Computed values

According to DD-r²SCANH, tetradymite-type Bi$_{2}$Te$_{2}$Se has a theoretical band gap of 0.7 eV. Experimentally, it has a band gap of 0.29 eV (maximum of Bi2Te3-Bi2Se3 solid solutions, near this composition). At the r2SCAN level, InSbTe$_{2}$ (space group P4/mmm) shows a density of 6.606 g/cm³ and a mean distance to the nearest neighbour of 3.120 Å. According to HSE06, MnB$_{4}$ (space group Immm) (spin spiral, turn angle 120°) has a theoretical band gap of 0.0 eV. At the r²SCAN+D3(BJ)-ATM level, ordered Mg$_{0.5}$Cd$_{0.5}$Te$_{0.25}$Se$_{0.75}$ (space group Pm) (remark: doubtful: it includes the strain energy of another functional's geometry) shows an energy of formation of -1.0 eV per atom. According to r2SCAN, MnP-type IrSi (space group Pnma) (+1.5% uniaxial deformation along [010]) has a density of states within about 0.2 eV of the Fermi level of 0.450 states/eV per atom, an energy relative to the unstrained cell of 1.003 meV/atom and a uniaxial stress, positive in tension of 1.475 GPa. At the PBEsol+SOC level, CoPd (space group Pmma) (-1.5% biaxial strain in the (001) plane) shows a theoretical band gap of 0.0 eV. Experimentally, unstrained Pd0.5Co0.5 (alloy) has a band gap of 0 eV (metallic, no gap). According to PET-OMat-S (machine-learned potential), ordered NiCd$_{0.5}$Zn$_{0.5}$Se$_{2}$ (space group I$\bar{4}$2m) has an elastic constant C44 of 16.23 GPa, a Poisson's ratio (Hill average) of 0.406, a longitudinal speed of sound in a polycrystal of 3.692 km/s, a transverse speed of sound in a polycrystal of 1.469 km/s and an elastic Debye temperature of 175.6 K. According to SevenNet-l3i5+D3(BJ) (machine-learned potential), BaCa2GaO4F (space group I4/mcm) has an elastic constant C44 of 58.51 GPa, a Poisson's ratio (Hill average) of 0.251, a longitudinal speed of sound in a polycrystal of 6.005 km/s, a transverse speed of sound in a polycrystal of 3.464 km/s and an elastic Debye temperature of 477.1 K.